crystal  space group  case  theory  remark  smallest-magnitude principal component of the indium-115 hyperfine interaction [MHz]  principal ¹¹⁵In hyperfine coupling constant of intermediate magnitude [MHz]  largest-magnitude principal value of the ¹¹⁵In hyperfine tensor [MHz]
bixbyite In2O3  Ia-3  W on In's site next to a vacancy of In, charge +1, spin 1/2, on the In site with 6 O at a mean 2.18 Å and the In site with 6 O at a mean 2.19 Å, about C1 symmetry, nucleus: In with 6 O at 2.13 to 2.22 Å, 4.15 Å from the atom with the most spin  HSE06  this charge is never the stable one; the isotropic part lacks core polarization  -16.2  -18.2  -18.5